Task: estimate the VASP and PySCF (embedded CASSCF) result for Mn⁴⁺-activated K<sub>2</sub>SiF<sub>6</sub> under a pressure of 8 GPa.
Answer: ⁴T_2 absorption 2.762 eV, Stokes shift of the quartet T<sub>2</sub> excited state 0.354 eV and luminescence energy 2.408 eV

Q: What does VASP and PySCF (embedded CASSCF) give for Cr³⁺-doped Rb<sub>2</sub>LiScF<sub>6</sub> at 1 GPa?
A: The ⁴T_2 absorption is 1.749 eV, the Stokes shift of the quartet T<sub>2</sub> excited state is 0.342 eV and the luminescence energy is 1.408 eV.

Task: estimate the VASP and PySCF (embedded CASSCF) result for Rb2NaInF6:Cr³⁺.
Answer: ⁴T_2 absorption 1.721 eV, Stokes shift of the quartet T<sub>2</sub> excited state 0.336 eV and luminescence energy 1.385 eV